Calculated properties

| crystal | space group | system | functional | remark | result | lab value |
|---|---|---|---|---|---|---|
| orthorhombic MoWO4 | Cmmm, orthorhombic | external pressure of 8 GPa | r2SCAN+rVV10 | - | density of states within about 0.2 eV of the Fermi level 0.257 states/eV per atom | - |
| tetragonal MoSiC2 | P-4m2, tetragonal | - | TPSS | - | density of states within about 0.2 eV of the Fermi level 0.669 states/eV per atom; mean Fermi velocity 3.907 10⁵ m/s | - |
| quaternary Heusler GaCoFeCr | - | - | GGA-PBEsol | doubtful | density of states within about 0.2 eV of the Fermi level 1.363 states/eV per atom; spin polarisation near the Fermi level -3.15 %; largest spin moment on one atom 2.217 μB | - |
| GaSb | I-4m2 | at 0.5 GPa | GGA-PBEsol | - | density of states within about 0.2 eV of the Fermi level 0.378 states/eV per atom; mean Fermi velocity 12.34 10⁵ m/s | - |
| B2 NiAl | Pm-3m, cubic | (111) plane strained biaxially by +4.5%, remaining dimensions unchanged | WC | - | density of states within about 0.2 eV of the Fermi level 0.460 states/eV per atom; mean Fermi velocity 6.885 10⁵ m/s | - |
| hexagonal SnSiGe2 | P63mc, hexagonal | (0001) plane strained biaxially by -0.8% | GGA-PBEsol | - | density of states within about 0.2 eV of the Fermi level 0.051 states/eV per atom; energy relative to the unstrained cell 1.619 meV/atom; mean in-plane stress, positive in tension -1.224 GPa | - |
| tetragonal Ni2Pd3CoSi3 | I-4m2, tetragonal | - | GGA-PBEsol | - | density of states within about 0.2 eV of the Fermi level 0.661 states/eV per atom | - |
| orthorhombic SnSi3C2Ge2 | Pmm2, orthorhombic | (100) plane strained biaxially by -2.4% | GGA-PBEsol | - | density of states within about 0.2 eV of the Fermi level 0.223 states/eV per atom; energy relative to the unstrained cell 11.52 meV/atom; mean in-plane stress, positive in tension -4.054 GPa | - |
| MgGdCo4 | F-43m | - | WC | not the ground state; doubtful: the average over energy may be far from the value at the Fermi level itself, and can even change the other way | density of states within about 0.2 eV of the Fermi level 1.398 states/eV per atom | - |
| cubic InAg | Pm-3m, cubic | - | GGA-PBEsol | - | density of states within about 0.2 eV of the Fermi level 0.395 states/eV per atom; mean Fermi velocity 12.09 10⁵ m/s | - |
| orthorhombic Mo4W3 | Fmmm, orthorhombic | - | revTPSS | - | density of states within about 0.2 eV of the Fermi level 0.553 states/eV per atom | - |
| orthorhombic TiHfCSi | Pmn21, orthorhombic | (001) plane strained biaxially by -1.2% | SCAN | - | density of states within about 0.2 eV of the Fermi level 0.385 states/eV per atom; energy relative to the unstrained cell 4.409 meV/atom; mean in-plane stress, positive in tension -4.097 GPa | - |
| Zr2HfTaGe4 | Pmmm | +1% biaxial strain in the (010) plane | GGA-PBE | - | density of states within about 0.2 eV of the Fermi level 0.471 states/eV per atom; energy relative to the unstrained cell 3.356 meV/atom; mean in-plane stress, positive in tension 2.954 GPa | - |
| tetragonal PdCo4Fe5 | P4/m, tetragonal | - | RPBE | - | density of states within about 0.2 eV of the Fermi level 0.901 states/eV per atom; spin polarisation near the Fermi level -70.98 %; largest spin moment on one atom 2.711 μB | - |
| Ru | Fm-3m | - | vdW-DF2 | - | density of states within about 0.2 eV of the Fermi level 1.282 states/eV per atom; mean Fermi velocity 6.150 10⁵ m/s; shear modulus (Hill average) 148.1 GPa; Young's modulus (Hill average) 369.7 GPa; elastic constant C11 377.9 GPa; elastic constant C12 178.1 GPa | Ru (P63/mmc): Young's modulus 430 GPa; Ru (hcp, P63/mmc): shear modulus 173 GPa (298 K, annealed) |
| rhombohedral Mn2CO | R-3m, rhombohedral | - | GGA-PBE | - | density of states within about 0.2 eV of the Fermi level 0.373 states/eV per atom; mean Fermi velocity 3.720 10⁵ m/s; spin polarisation near the Fermi level -30.80 %; largest spin moment on one atom 2.948 μB | - |
| tetragonal Al2IrTi | I4/mmm, tetragonal | - | r2SCAN+rVV10 | - | density of states within about 0.2 eV of the Fermi level 0.601 states/eV per atom; mean Fermi velocity 3.260 10⁵ m/s; spin polarisation near the Fermi level 78.24 %; largest spin moment on one atom 0.981 μB | - |
| trigonal copper gallium disulfide | P3m1, trigonal | - | r²SCAN | - | density of states within about 0.2 eV of the Fermi level 0.077 states/eV per atom | - |
| trigonal Al2SrGe2 | P-3m1, trigonal | at the lattice parameters of CaAl2Ge2 | GGA-PBEsol | - | density of states within about 0.2 eV of the Fermi level 0.139 states/eV per atom; Drude plasma energy (mean over directions) 2.284 eV; Drude plasma energy (in the basal plane) 2.521 eV; Drude plasma energy (along c) 1.717 eV; resistivity times mean free path, ρλ (mean over directions) 52.91 10⁻¹⁶ Ω m²; resistivity times mean free path, ρλ (in the basal plane) 45.78 10⁻¹⁶ Ω m² | - |
| trigonal WZrSe2Te2 | P3m1, trigonal | - | r2SCAN+rVV10 | - | density of states within about 0.2 eV of the Fermi level 0.393 states/eV per atom | - |
| monoclinic Pt3TiSi4 | Pm, monoclinic | - | GGA-PBE | - | density of states within about 0.2 eV of the Fermi level 0.568 states/eV per atom | - |
| trigonal PbSiGe2 | P3m1, trigonal | under uniaxial strain of -0.8% in the [1-100] direction | GGA-PBEsol | doubtful: the k-mesh, or the interpolation on it, may be too coarse | density of states within about 0.2 eV of the Fermi level 0.143 states/eV per atom | - |
| orthorhombic VSi | Cmmm, orthorhombic | at the lattice parameters of TiSi | AM05 | - | density of states within about 0.2 eV of the Fermi level 0.976 states/eV per atom | - |
| Y2NbTe2S | P-3m1 | on the lattice of Y2SbTe2S | GGA-PBE | - | density of states within about 0.2 eV of the Fermi level 0.908 states/eV per atom | - |
| orthorhombic Pd2GeSi | Pmn21, orthorhombic | (001) plane strained biaxially by +0.75% | rSCAN | - | density of states within about 0.2 eV of the Fermi level 0.232 states/eV per atom | - |
| BaYAs | I4/mmm | - | GGA-PBEsol | - | density of states within about 0.2 eV of the Fermi level 1.039 states/eV per atom | - |
| AgCuAl2 | P4/mmm | on the lattice of NiCuAl2 | GGA-PBE | - | density of states within about 0.2 eV of the Fermi level 0.304 states/eV per atom; mean Fermi velocity 7.039 10⁵ m/s | - |
| tetragonal BaGeO2S | P4/mmm, tetragonal | - | GGA-PBE | doubtful | density of states within about 0.2 eV of the Fermi level 0.283 states/eV per atom | - |
| trigonal Ti2ZrN3 | P-3m1, trigonal | - | GGA-PBEsol | - | density of states within about 0.2 eV of the Fermi level 0.358 states/eV per atom | - |
| SrMg3 | P63/mmc | +0.75% biaxial strain in the (0001) plane | r²SCAN | - | density of states within about 0.2 eV of the Fermi level 0.646 states/eV per atom; mean in-plane stress, positive in tension 0.302 GPa | - |
| tetragonal Sn3CuO4 | P4mm, tetragonal | (001) plane strained biaxially by +1% | LDA | - | density of states within about 0.2 eV of the Fermi level 0.226 states/eV per atom | - |
| Sb | Pm-3m | - | PBEsol+D3(BJ) | doubtful | density of states within about 0.2 eV of the Fermi level 0.474 states/eV per atom | - |